When the (100) surface of Ti4CO5 in C2/m (ending in TiO2 over Ti2CO) is calculated with r2SCAN+U, the outward displacement of the outermost O atoms relative to the slab centre is -0.04 Å and the outward displacement of the outermost Ti atoms relative to the slab centre is -0.15 Å. When the (100) face of inverse Heusler GaCoFe₂ (terminated by a half layer of FeGa, with FeCo beneath) is calculated with r2SCAN meta-GGA, the outward displacement of the outermost Fe atoms relative to the slab centre is -0.16 Å and the outward displacement of the outermost Ga atoms relative to the slab centre is -0.14 Å. When the (101) face of In₄GeS₃ in I4/mmm (terminated by a half layer of InS, with InS and InGe beneath) is calculated with r2SCAN meta-GGA, the outward displacement of the outermost In atoms relative to the slab centre is -0.18 Å and the outward displacement of the outermost S atoms relative to the slab centre is -0.02 Å. When the (10-1) surface of C16H16I2O14Zn2 in C2 (ending in O (out of HO) over O (out of HO), 2 H, C (out of COI), OI (out of COI), H (out of HO), H (out of HO) and CH) is calculated with r2SCAN+rVV10, the outward displacement of the outermost O atoms relative to the slab centre is -0.36 Å.